{"formula": "hexagonal TaN", "sg": "P-6m2, #187", "case": "Ar interstitial migration, Ar at rest in a N site, the N pushed out, direction of fastest permeation [001], 1 bar Ar, dilute limit assumed, no compound formed", "xc": "r²SCAN+rVV10 + harmonic transition-state theory on rescaled r²SCAN geometries and vibrations", "remark": "not checked against measurements; the small cell strains the interstitial, raising its energy; a lower, broken-up form of the interstitial isn't counted; the small cell strains the saddle, raising its energy; a lower path may have been missed; reaching this path from the most stable site may cost more", "log10 permeability in atoms/(m·s) at 100 °C": -251.1, "log10 permeability in atoms/(m·s) at 400 °C": -132.5, "log10 permeability in atoms/(m·s) at 800 °C": -77.5}
{"formula": "cubic TiC", "sg": "Fm-3m, #225", "case": "I interstitial migration, resting configuration: I substitutes for C and expels it, in 1 bar HI + 1 bar H2, ideal dilute solution without compound formation", "xc": "PBEsol + harmonic transition-state theory on rescaled r²SCAN geometries and vibrations", "remark": "not checked against measurements; the small cell strains the interstitial, raising its energy; the small cell strains the saddle, raising its energy; a lower path may have been missed", "log10 permeability in atoms/(m·s) at 100 °C": -174.5, "log10 permeability in atoms/(m·s) at 400 °C": -89.0, "log10 permeability in atoms/(m·s) at 800 °C": -49.1}
{"formula": "MoSi2", "sg": "I4/mmm", "case": "O migration by the interstitial mechanism, in the fastest direction, within the (001) plane, under 1 bar each of H2O and H2, as if the solution stayed dilute and no compound formed", "xc": "PBEsol + harmonic transition-state theory on rescaled r²SCAN geometries and vibrations", "remark": "not checked against measurements", "log10 permeability in atoms/(m·s) at 100 °C": -37.4, "log10 permeability in atoms/(m·s) at 400 °C": -11.5, "log10 permeability in atoms/(m·s) at 800 °C": 0.7}